{"formula": "clean Al(111) single-crystal surface", "case": "ordered monolayer of the phosphonic acid C6H6F9O3P (R-PO(OH)2 → RPO3H* + ½ H2, R = 1H,1H,2H,2H-perfluorohexyl), areal density 2.9 nm⁻², 1-molecule supercell", "xc": "rev-vdW-DF2", "number of gauche bonds in the tails [per cell]": 0, "mean number of bonds to the surface [per molecule]": 2, "mean bond length from the molecule's O to the surface's Al [Å]": 1.93}